Calculated properties

Calculations on the point defect Niᵢ in zinc blende GaAs (total magnetic moment 1 μB for q = +1 and 0 μB for q = 0, metastable configuration at q = 0) with DD-r2SCAN yield a mass-weighted displacement ΔQ between the charge states (+1/0) of 10.74 amu^½ Å and a largest displacement of an atom between the charge states (+1/0) of 1.35 Å. Calculations on the point defect Si_Zr in monoclinic ZrO₂ (space group P2₁/c, No. 14) (total magnetic moment 0 μB for q = 0 and 1 μB for q = -1, metastable configuration at q = 0) with r2SCAN + one-dimensional multiphonon theory with HSE06 coupling (remark: from an extrapolated curve; such values missed their lab check badly, and real capture can be far faster) yield a direct multiphonon capture cross-section at 300 K (electron capture at charge 0) of 3.3e-19 cm². With PBE0-D3(BJ) on r2SCAN+rVV10 geometries, we obtain for the reaction Si-OH + HCl → Si-Cl + H2O of one molecule with one Si-OH bond in a-SiO₂ with OH:Si = 1:6 (Si₃₆O₇₅H₆ cell) (one representative site: d(Si–O) = 1.62 Å, ∠Si–O–H = 114°, attacked Si neighbors 4 O, leaving O neighbors 1 H + 1 Si) (remark: not checked against measurements; the glass is a bond-switching model) an energy of the molecule beside the bond before it reacts (relative to the free gas and the empty glass) of -0.47 eV. Calculations on [Pd(C₃H₄N₂)(H₂O)₃]²⁺ in aqueous solution (square planar, singlet, ligand bound by 1 ring N, protonated at ring N; ligand, in any protonation state: pyrazole) with ωB97M-V/SMD//B3LYP-D4 with no outer waters yield a Wiberg bond order from Pd to the ligand's ring N of 0.48, a lowest Wiberg bond order from Pd to water of 0.27 and a highest Wiberg bond order from Pd to water of 0.32. With r2SCAN, we obtain for an O atom (neighbours Ga at 1.86 Å (which has 4 O), Ga at 1.93 Å (3 O), Zn at 1.93 Å (4 O); 2.73 Å from the defect) at an O vacancy (charge +1; the missing O was bonded to 2 Ga and 1 Zn; nearest metals Ga at 1.7 Å, Zn at 2.6 Å, Zn at 3.1 Å, Ga at 3.2 Å and Zn at 3.5 Å) in amorphous In-Ga-Zn oxide (In:Ga:Zn = 1:3:6) (remark: a learned potential made the glass; this form is never the stable one in HSE06) a net s spin on the atom (in its PAW sphere) of 0.009 electrons and a net p spin on the atom (in its PAW sphere) of 0.038 electrons. With r2SCAN + a wind-force scattering model, we obtain for the vacancy-mediated Al self-diffusion jump in tetragonal TiAl₃ (space group I4/mmm, No. 139) (initial site Al 2b, final site Al 4d, hop distance 2.87 Å, jump vector [0, -0.5, -0.25] in crystal coordinates, Strukturbericht D0_22) (remark: this method missed its lab check; the scattering model may not suit this case; its sign is often wrong in transition metals) an electron-wind coefficient K, the wind's effective charge times the resistivity (negative if pushed along the electron flow) (current along the jump) of -269 μΩ cm, an electron-wind coefficient K, the wind's effective charge times the resistivity (negative if pushed along the electron flow) (current along c) of -272 μΩ cm and an electron-wind coefficient K, the wind's effective charge times the resistivity (negative if pushed along the electron flow) (current across c) of -266 μΩ cm. With r2SCAN + T-matrix and Boltzmann transport, we obtain for the point defect Li_Ga in β-Ga₂O₃ (space group C2/m, No. 12) (tetrahedrally coordinated Ga site, charge state -2, free-carrier scattering neglected, defect concentration 1 × 10²⁰ cm⁻³, directionally averaged) (remark: this method missed its lab check on dopants that give free carriers; the defect's scattering is probably a little low; the change in the bonds probably reaches beyond the atoms calculated; probably a little high, from the phonon mesh) a reduction of the lattice thermal conductivity at 300 K of 12 % and an added thermal resistivity at 300 K of 7.4 m K/kW. Calculations on a Co cluster of 3 atoms on the Si(111) surface, each top Si site bearing a single CH₃ (lowest-energy 3D or upright configuration) with r2SCAN+rVV10 (remark: may include a change of the surface itself; an atom lies within the surface) yield a shortest Co-Co distance within the cluster of 2.33 Å, a shortest distance to a surface H atom of 1.71 Å, a net Bader charge on the cluster of -0.81 e, a net Hirshfeld spin moment on the cluster of 3.3 μB and an adhesion energy against the free cluster frozen in this shape (positive if bound) of 3.40 eV. Calculations on an ordered monolayer of the amine C18H39N (R-NH2 → RNH2*, R = octadecyl) on bare (001) surface of the monoclinic polymorph of WO₃ (coverage 3.69 molecules nm⁻², 2 per surface cell) with rev-vdW-DF2 (remark: this kind of calculation missed its lab check; such changes were mostly too negative) yield a change in work function on coating (the step in the vacuum level, with no band bending) of -1.99 eV. With LAK on r2SCAN geometries, we obtain for an In atom (bonded to 5 O at 2.12 to 2.18 Å) in a-InGaZnO (In:Ga:Zn = 3:1:2) (undefected host, quenched structure no. 7) (remark: such values missed their lab check, which had only other elements; a learned potential made the glass) a quadrupole coupling C_Q of ¹¹⁵In of 170 MHz. With HSE06 on r2SCAN geometries, we obtain for a Zn atom (neighbours O at 1.92, 1.94 and 1.99 Å; nearest metal Ga at 2.90 Å; 4.47 Å from the defect) with the most spin in its sphere at an O vacancy holding one H (charge 0; as H on metal; the missing O was bonded to 3 In and 1 Ga; nearest metals Ga at 1.7 Å, In at 2.0 Å, In at 2.3 Å, In at 2.5 Å and Ga at 3.4 Å) in amorphous InGaZnO4 (remark: not checked against measurements; a learned potential made the glass; the isotropic part lacks core polarization; this form is never the stable one in HSE06) an isotropic ⁶⁷Zn hyperfine coupling of 344 MHz, a principal ⁶⁷Zn hyperfine value (smallest in size) of 333 MHz, a principal ⁶⁷Zn hyperfine value (middle in size) of 334 MHz and a principal ⁶⁷Zn hyperfine value (largest in size) of 364 MHz. With harmonic transition-state theory on RPBE//rev-vdW-DF2, we obtain for the reaction Ti(N(CH3)2)(NH3)* → Ti(N(CH3)2)(NH2)* + H* on N/Ti-terminated TiN(100) (remark: the barrier may be too low, as DFT didn't follow the whole path) a log10 of the forward rate constant in s⁻¹ (200 °C) of 10.0, a log10 of the forward rate constant in s⁻¹ (300 °C) of 10.5, a log10 of the forward rate constant in s⁻¹ (400 °C) of 10.8 and a log10 of the backward rate constant in s⁻¹ (300 °C, per site at unit coverages) of 4.0. With PBE0-D3(BJ), we obtain for gaseous Ta(OtBu)5 a shortest Ta-O distance (centre to ligand) of 1.871 Å, a longest Ta-O distance (centre to ligand) of 1.925 Å, an intrinsic atomic orbital charge on the central Ta of 1.82 e and a Bader charge on the central Ta of 3.04 e. Calculations on the dissociation of HfCl₃(OSiH₃)⁺ into HfCl₃⁺ and SiH₃O in the gas phase with ωB97M-V//ωB97X-D3(BJ) (remark: not checked against measurements) yield a dissociation energy at 0 K of 2.99 eV. Calculations on tetragonal Ta₃Ca₂Na₂O₁₀ (space group I4/mmm, No. 139) (at the r2SCAN equilibrium geometry) with r2SCAN + Boltzmann transport with a constant mean free path (remark: this method missed its lab check; the mean Hall coefficient's sign depends on the scattering that is assumed; may not be converged; so anisotropic that a polycrystal's value can lie far from the mean; numerically unsure, as it hardly conducts in one direction) yield an ordinary weak-field Hall coefficient at 295 K (negative if electron-like) (field along a) of -43.2 ×10⁻¹⁰ m³/C, an ordinary weak-field Hall coefficient at 295 K (negative if electron-like) (field along c) of -13.9 ×10⁻¹⁰ m³/C and an ordinary weak-field Hall coefficient at 295 K (negative if electron-like) (averaged over directions) of -33.4 ×10⁻¹⁰ m³/C. Calculations on the reaction O-H* + MoOCl4 → O-MoOCl3* + HCl at a full inhibitor layer of acetic acid (bound by AcOH + OH* → C2H3O2* + H2O; 5.4 per nm²) on amorphous Al₂O₃ surface with an OH density of 7.2 nm⁻² (1.11 nm² of surface per supercell) with r2SCAN+rVV10 (remark: one patch of a glass that a learned potential made; the reference layer relaxed to a lower form; the slab has a lower form) yield a reacting H-Cl distance at the transition state of 1.54 Å, a reacting Mo-O distance at the transition state of 1.94 Å, a reacting O-H distance at the transition state of 1.27 Å and a reacting Mo-Cl distance at the transition state of 2.80 Å.